Computed values

Q: What does r2SCAN+rVV10 give for C2H7GdO8S [P-1]?
A: The bulk-to-shear modulus ratio is 2.15, the longitudinal sound velocity is 5.07 km s⁻¹, the shear sound velocity is 2.72 km s⁻¹, the average sound speed v_avg is 3.03 km s⁻¹, the Debye characteristic temperature is 434 K and the κ_min is 1.3 W/m-K.

Task: estimate the DFT-r2SCAN result for Ca2RhTiO6 [P21/c].
Answer: bulk-to-shear modulus ratio 2.19, longitudinal sound velocity 7.97 km s⁻¹, shear sound velocity 4.25 km s⁻¹, average sound speed v_avg 4.74 km s⁻¹, Debye characteristic temperature 632 K and κ_min 1.8 W/m-K

Task: estimate the DFT-r2SCAN result for CuPtSbS2 [Cmc21].
Answer: bulk-to-shear modulus ratio 2.35, longitudinal sound velocity 4.63 km s⁻¹, shear sound velocity 2.41 km s⁻¹, average sound speed v_avg 2.70 km s⁻¹, Debye characteristic temperature 300 K and κ_min 0.73 W/m-K

Q: What does r2SCAN+rVV10 give for MnInAlSe4 [I-4]?
A: The bulk-to-shear modulus ratio is 2.10, the longitudinal sound velocity is 3.62 km s⁻¹, the shear sound velocity is 1.95 km s⁻¹, the average sound speed v_avg is 2.18 km s⁻¹, the Debye characteristic temperature is 218 K and the κ_min is 0.47 W/m-K.

Task: estimate the DFT-r2SCAN result for Pr2Ni5B4 [C2/m] (remark: metallic, and in good metals electrons carry most of the heat).
Answer: bulk-to-shear modulus ratio 2.10, longitudinal sound velocity 5.81 km s⁻¹, shear sound velocity 3.13 km s⁻¹, average sound speed v_avg 3.50 km s⁻¹, Debye characteristic temperature 449 K and κ_min 1.2 W/m-K

Q: What does DFT-r2SCAN give for Sr3Ga3Al2 [Cmcm] (remark: metallic, and in good metals electrons carry most of the heat)?
A: The bulk-to-shear modulus ratio is 1.32, the longitudinal sound velocity is 4.50 km s⁻¹, the shear sound velocity is 2.77 km s⁻¹, the average sound speed v_avg is 3.05 km s⁻¹, the Debye characteristic temperature is 308 K and the κ_min is 0.64 W/m-K.

Task: estimate the DFT-r2SCAN result for SrCu3Zn2 [Cmcm] (remark: metallic, and in good metals electrons carry most of the heat).
Answer: bulk-to-shear modulus ratio 2.60, longitudinal sound velocity 4.08 km s⁻¹, shear sound velocity 2.06 km s⁻¹, average sound speed v_avg 2.31 km s⁻¹, Debye characteristic temperature 265 K and κ_min 0.68 W/m-K

Q: What does r2SCAN+U give for FePdSbO6 [P-31c]?
A: The bulk-to-shear modulus ratio is 2.01, the longitudinal sound velocity is 6.99 km s⁻¹, the shear sound velocity is 3.82 km s⁻¹, the average sound speed v_avg is 4.26 km s⁻¹, the Debye characteristic temperature is 573 K and the κ_min is 1.7 W/m-K.

Task: estimate the DFT-r2SCAN result for Pd4CuZn5 [P4/mmm] (remark: metallic, and in good metals electrons carry most of the heat).
Answer: bulk-to-shear modulus ratio 3.03, longitudinal sound velocity 4.74 km s⁻¹, shear sound velocity 2.27 km s⁻¹, average sound speed v_avg 2.55 km s⁻¹, Debye characteristic temperature 318 K and κ_min 0.90 W/m-K

Task: estimate the r2SCAN+rVV10 result for Ca2LaAgSe4 [P2/m].
Answer: bulk-to-shear modulus ratio 2.07, longitudinal sound velocity 4.29 km s⁻¹, shear sound velocity 2.32 km s⁻¹, average sound speed v_avg 2.59 km s⁻¹, Debye characteristic temperature 260 K and κ_min 0.57 W/m-K

Task: estimate the DFT-r2SCAN result for RhPd4Pt4 [I4/mmm] (remark: metallic, and in good metals electrons carry most of the heat).
Answer: bulk-to-shear modulus ratio 2.74, longitudinal sound velocity 4.52 km s⁻¹, shear sound velocity 2.24 km s⁻¹, average sound speed v_avg 2.51 km s⁻¹, Debye characteristic temperature 303 K and κ_min 0.82 W/m-K

Q: What does DFT-r2SCAN give for iron monoaluminide [Imma] (remark: metallic, and in good metals electrons carry most of the heat)?
A: The bulk-to-shear modulus ratio is 1.77, the longitudinal sound velocity is 6.71 km s⁻¹, the shear sound velocity is 3.81 km s⁻¹, the average sound speed v_avg is 4.24 km s⁻¹, the Debye characteristic temperature is 540 K and the κ_min is 1.5 W/m-K.